DFT results

| Compound | Case | Functional | Remark | Transition level above valence band of amorphous ZrO2 (0/-1) [eV] | Transition level below conduction band of amorphous ZrO2 (0/-1) [eV] | Transition level above valence band of amorphous Al2O3 (0/-1) [eV] | Transition level below conduction band of amorphous Al2O3 (0/-1) [eV] |
|---|---|---|---|---|---|---|---|
| O interstitial near the amorphous ZrO₂/amorphous Al₂O₃ interface | 0.2 Å into the amorphous Al₂O₃ layer from interface #2, charge-0 geometry bonded to 1 Al + 1 O + 2 Zr, charge--2 geometry bonded to 1 Al + 2 Zr | HSE06 hybrid DFT | one site in one model; a metastable level; this method missed its lab check | 2.43 | 2.64 | 2.04 | 3.40 |